First-principles data

r²SCAN predicts that SrAu2Zn2 (I4/mmm) has a distance between the nearest gold and zinc atoms of 2.62 Å and a distance between the nearest strontium and gold atoms of 3.33 Å.

r²SCAN gives intermetallic Mn6FeRu (Cmmm) a distance between the nearest manganese and iron atoms of 2.63 Å, a Mn–Mn nearest-neighbor distance of 2.64 Å and a distance between the nearest manganese and ruthenium atoms of 2.65 Å.

r²SCAN+rVV10 gives the cesium lithium manganese selenide CsLiMnSe2 (I-4m2) a distance between the nearest lithium and selenium atoms of 2.55 Å, a distance between the nearest manganese and selenium atoms of 2.55 Å and a distance between the nearest cesium and selenium atoms of 3.74 Å.

r²SCAN predicts that LaCrO4Cl (C2/m) has a distance between the nearest chromium and oxygen atoms of 1.61 Å, a distance between the nearest lanthanum and oxygen atoms of 2.47 Å and a distance between the nearest lanthanum and chlorine atoms of 2.83 Å.

r²SCAN gives UZrPN2 (P3m1) a distance between the nearest uranium and nitrogen atoms of 2.17 Å, a distance between the nearest zirconium and nitrogen atoms of 2.21 Å and a distance between the nearest zirconium and phosphorus atoms of 2.82 Å.

r²SCAN+rVV10 predicts that CsAlP2Se2S5 (C2) has a distance between the nearest phosphorus and sulfur atoms of 2.02 Å, a distance between the nearest phosphorus and selenium atoms of 2.18 Å, a distance between the nearest aluminum and sulfur atoms of 2.43 Å and a distance between the nearest cesium and sulfur atoms of 3.54 Å.

r²SCAN+rVV10 predicts that the rubidium sodium thorium sulfide Rb2Na2ThS4 (C2/m) has a distance between the nearest sodium and sulfur atoms of 2.65 Å, a distance between the nearest thorium and sulfur atoms of 2.80 Å and a distance between the nearest rubidium and sulfur atoms of 3.35 Å.

r²SCAN+U predicts that CrNbO4 (I41md) has a distance between the nearest niobium and oxygen atoms of 1.91 Å and a distance between the nearest chromium and oxygen atoms of 1.97 Å.